Computed values

Task: estimate the DFT (r2SCAN) result for CsPTeO$_5$ (P-1, #2).
Answer: Cs 5p PDOS per atom integrated over occupied states 6.0, occupied Cs 5p band center relative to the valence band maximum -6.08 eV, P 3p PDOS per atom integrated over occupied states 1.1, occupied P 3p band center relative to the valence band maximum -4.97 eV, Te 5s PDOS per atom integrated over occupied states 1.5 and occupied Te 5s band center relative to the valence band maximum -8.16 eV

Task: estimate the r2SCAN+U result for LiNpBr$_6$ (R-3, #148).
Answer: Np 6d PDOS per atom integrated over occupied states 2.4, Np 5f PDOS per atom integrated over occupied states 3.8, occupied Np 5f band center relative to the valence band maximum -1.15 eV, Br 4p PDOS per atom integrated over occupied states 5.2 and occupied Br 4p band center relative to the valence band maximum -1.25 eV

Task: estimate the DFT (r2SCAN) result for Sr2Cu6GaAl (R-3m).
Answer: Cu 3d PDOS per atom integrated over occupied states 9.8, centre of gravity of the occupied Cu 3d states with respect to the Fermi energy -3.15 eV, Ga 4s PDOS per atom integrated over occupied states 1.4, centre of gravity of the occupied Ga 4s states with respect to the Fermi energy -7.13 eV, Ga 4p PDOS per atom integrated over occupied states 3.2 and centre of gravity of the occupied Ga 4p states with respect to the Fermi energy -2.82 eV

Task: estimate the r2SCAN+rVV10 result for La2AsSe (I41/amd).
Answer: La 5d PDOS per atom integrated over occupied states 2.0, La 4f PDOS per atom integrated over occupied states 0.2, centre of gravity of the occupied La 4f states with respect to the Fermi energy -2.34 eV, As 4s PDOS per atom integrated over occupied states 1.5, centre of gravity of the occupied As 4s states with respect to the Fermi energy -10.58 eV and As 4p PDOS per atom integrated over occupied states 3.8

Q: What does r2SCAN+rVV10 give for KLiHgBr4 (P21/m)?
A: The K 3p PDOS per atom integrated over occupied states is 6.0, the occupied K 3p band center relative to the valence band maximum is -12.27 eV, the Hg 5d PDOS per atom integrated over occupied states is 10, the occupied Hg 5d band center relative to the valence band maximum is -5.63 eV, the Br 4p PDOS per atom integrated over occupied states is 5.6 and the occupied Br 4p band center relative to the valence band maximum is -1.34 eV.

Q: What does DFT (r2SCAN) give for Rh$_2$CoAl (P4/mmm, #123)?
A: The Rh 4d PDOS per atom integrated over occupied states is 8.5, the centre of gravity of the occupied Rh 4d states with respect to the Fermi energy is -3.03 eV, the Co 3d PDOS per atom integrated over occupied states is 7.5, the centre of gravity of the occupied Co 3d states with respect to the Fermi energy is -3.02 eV, the Al 3p PDOS per atom integrated over occupied states is 2.1 and the centre of gravity of the occupied Al 3p states with respect to the Fermi energy is -4.36 eV.

Task: estimate the r2SCAN+U result for FeAlO(PO$_4$) (P2$_1$/c, #14).
Answer: Fe 3d PDOS per atom integrated over occupied states 6.2, occupied Fe 3d band center relative to the valence band maximum -3.26 eV, Al 3p PDOS per atom integrated over occupied states 0.7, occupied Al 3p band center relative to the valence band maximum -5.79 eV, P 3p PDOS per atom integrated over occupied states 1.0 and occupied P 3p band center relative to the valence band maximum -7.12 eV

Task: estimate the DFT (r2SCAN) result for Ag$_2$Au$_9$Ge (P4/mmm, #123).
Answer: Ge 4p PDOS per atom integrated over occupied states 2.8 and centre of gravity of the occupied Ge 4p states with respect to the Fermi energy -4.09 eV

Q: What does r2SCAN+U give for In$_2$CrF$_5$ (P-1, #2)?
A: The In 5s PDOS per atom integrated over occupied states is 1.6, the occupied In 5s band center relative to the valence band maximum is -2.93 eV, the In 5p PDOS per atom integrated over occupied states is 0.7, the occupied In 5p band center relative to the valence band maximum is -4.36 eV, the Cr 3d PDOS per atom integrated over occupied states is 3.9 and the occupied Cr 3d band center relative to the valence band maximum is -4.37 eV.

Q: What does r2SCAN+rVV10 give for C14H15N3O5S2 (P1)?
A: The C 2p PDOS per atom integrated over occupied states is 2.8, the occupied C 2p band center relative to the valence band maximum is -4.52 eV, the H 1s PDOS per atom integrated over occupied states is 0.6, the occupied H 1s band center relative to the valence band maximum is -5.97 eV, the O 2p PDOS per atom integrated over occupied states is 4.7 and the occupied O 2p band center relative to the valence band maximum is -3.26 eV.

Q: What does DFT (r2SCAN) give for Y6Ge3AsS2 (C2/m)?
A: The Y 4d PDOS per atom integrated over occupied states is 2.0, the Ge 4s PDOS per atom integrated over occupied states is 1.4, the centre of gravity of the occupied Ge 4s states with respect to the Fermi energy is -7.74 eV, the Ge 4p PDOS per atom integrated over occupied states is 3.2, the centre of gravity of the occupied Ge 4p states with respect to the Fermi energy is -1.29 eV and the As 4s PDOS per atom integrated over occupied states is 1.5.

Q: What does DFT (r2SCAN) give for Sr$_2$CuAu$_3$Al$_4$ (P-4m2, #115)?
A: The Cu 3d PDOS per atom integrated over occupied states is 9.8, the centre of gravity of the occupied Cu 3d states with respect to the Fermi energy is -3.19 eV, the Au 5d PDOS per atom integrated over occupied states is 9.6, the centre of gravity of the occupied Au 5d states with respect to the Fermi energy is -5.42 eV, the Al 3p PDOS per atom integrated over occupied states is 2.5 and the centre of gravity of the occupied Al 3p states with respect to the Fermi energy is -2.83 eV.